First-principles data

We ran r2SCAN+rVV10 on r2SCAN geometries on one impact of a neutral 50 eV Ar atom on β-Si3N4(0001) with 6.0 OH and 6.0 NH per nm² (incident along the normal, aimed at a point 0.1 Å from the highest Si atom, on a line that passes 0.96 Å from O 1.2 Å above the top and 1.84 Å from H 1.1 Å above the top, slab at 0 K, at the moment of the greatest force on the projectile) (remark: not checked against measurements; one trajectory, not a mean) and found that its potential energy (relative to the slab at rest and the projectile far away) is 21.47 eV. When Zn/Si co-substituted AlN in the layered hexagonal phase, kept flat, with cation-site fractions of 16.7% and 16.7%, respectively (film constrained in plane to the (0001) net of the wurtzite phase, equibiaxial strain -3%, alloy modeled by one Al<sub>32</sub>Zn<sub>8</sub>Si<sub>8</sub>N<sub>48</sub> SQS) is calculated with HSE06 on r2SCAN+rVV10 geometries (remark: not checked against measurements), the energy relative to the wurtzite film is 686.2 meV per formula unit. When an ordered monolayer of the alcohol C18H38O (R-OH → RO* + H*, R = octadecyl, H* on a surface anion) on bare AlN(10-10) (4.32 molecules per nm², 2 per cell) is calculated with r2SCAN+rVV10 on rev-vdW-DF2 geometries (remark: not checked against measurements), the reaction energy per molecule (from the uncoated surface and the gas, negative if favourable) is -4.78 eV. We ran r2SCAN+rVV10 on the band of the bend of CH bonded to two C and Ru (the 5th highest in wavenumber of 6 such; 7 modes per cell) at the reacting site after the step Ru(EtCp)2 → C14H17Ru* + H* (Ru(EtCp)2 dissociates at a C-H bond of an ethyl's CH3) on Ir(111) surface with a (2×2) overlayer of O in fcc hollows at 0.25 ML coverage (slab model with a cell area of 1.0 nm²) (remark: such values missed their lab check in r2SCAN+rVV10; the product may have lower forms) and found that its harmonic wavenumber of the band's lowest mode is 833 cm-1 and its harmonic wavenumber of the band's highest mode is 930 cm-1. When SiH<sub>3</sub> on Si-terminated tetragonal WSi<sub>2</sub>(112) with 16.9 preadsorbed F atoms per nm² (periodic surface cell of 1.24 square nanometres) is calculated with optB88-vdW//rev-vdW-DF2 (remark: the same calculation in rev-vdW-DF2 missed its lab check on clean surfaces; the surface itself rearranges; the layer rearranges into a higher form than its reference, and a lower one may exist; an adsorbed state may be short-lived; the layer has a lower arrangement that the search missed; may include a further rebuilding of the surface), the change in adsorption energy from the clean surface (positive if weaker) is 1.08 eV. When F on O's site in amorphous In-Ga-Zn oxide (In:Ga:Zn = 1:1:2) is calculated with HISS (remark: a learned potential made the glass; not checked against measurements), the standard deviation over sites of the Fermi level, counted upwards from the conduction band minimum, at which the ion takes two electrons and parts into a neutral O vacancy and a distant ion (charge +1) is 0.24 eV. When a rearranged form of bare monoclinic ZrO2(001), after adsorbing 0.9 HBr per nm² (1.07 nm² cell) is calculated with r2SCAN+rVV10 (remark: from a provisional projection), the mean H-O ICOHP (added H bonded to 1 O) is -9.31 eV and the mean H-O bond order ICOBI (added H bonded to 1 O) is 0.79. When interstitial O near SiO<sub>2</sub> on Si-strained Si<sub>0.75</sub>Ge<sub>0.25</sub>(001) (located 1.9 Å inside the amorphous SiO<sub>2</sub> layer from interface 1, coordinated by 1 Ge + 2 Si at charge +1 and by 2 Si at charge -2) is calculated with HISS (remark: one site in one model; its depth differs with its charge; the same calculation in HSE06 missed its lab check), the effective correlation energy U (charge 0) is 4.11 eV. When Pb<sub>Zn</sub> in ZnO (charge +1, spin 1/2, about C3v symmetry, nucleus: Zn with 4 O at 1.95 to 2.01 Å, 3.31 Å from the atom with the most spin, mean of 3 alike) is calculated with PBEsol on HSE06 geometries, the quadrupole coupling eQVzz/h of ⁶⁷Zn is 12.1 MHz and the net spin on the atom (in its Voronoi cell) is 0.003 electrons. When diffusion of the pair of substitutional B and a vacancy on Si sites along the coincidence interface of tetragonal MoSi2(110) with N-terminated TiN(111) (4:9 surface unit cells, twist angle 0.1°, in-plane strain in TiN of 0.9% and 0.6%) is calculated with RPBE (remark: the same calculation in r2SCAN missed its lab check; an idealized interface), the migration barrier (along [-111]) is 1.89 eV, the migration barrier (in the plane, perpendicular to [-111]) is 1.89 eV, the migration barrier in the easiest direction minus the bulk's is 1.33 eV and the migration barrier in the easiest direction minus the bulk's, plus the segregation energy is -0.76 eV. We ran LDA on r2SCAN+rVV10 geometries on a slab model of the monoclinic Hf<sub>0.5</sub>Zr<sub>0.5</sub>O<sub>2</sub> (-111) surface (P21/c, free-standing, 6 cation layers) (Hf and Zr in alternate planes, with 2 H2O taken up on each face, doped with 2 Y for Hf and 1 O vacancy per 44 Å² cell, dopants in the second cation layer at the face with the higher vacuum level before doping) (remark: the same calculation in r2SCAN+rVV10 missed its lab check) and found that its segregation energy from the film's middle (negative if favorable) is -0.216 eV per Y. When the gas-phase protolysis TiHCpCl2 + H2 → TiH2CpCl + HCl is calculated with transition-state theory with Eckart tunneling on ωB97M-V//ωB97X-D3(BJ) (remark: this method missed its lab check on rates), the log10 of the reaction probability per collision (100 °C, high-pressure limit) is -25.7, the log10 of the reaction probability per collision (200 °C, high-pressure limit) is -20.9, the log10 of the reaction probability per collision (300 °C, high-pressure limit) is -17.7 and the log10 of the reaction probability per collision (400 °C, high-pressure limit) is -15.5.